Formula, Symmetry, Theory, Electronic density of states near the Fermi level (within about 0.4 eV) [states/eV per atom], VRH shear modulus G [GPa], Isotropic Young's modulus in the Voigt–Reuss–Hill (VRH) scheme [GPa], C11 [GPa], C12 [GPa], C13 [GPa]
HgMoNi₂, P4/mmm, HSE, 0.543, 63.86, 171.4, 291.0, 135.6, 142.8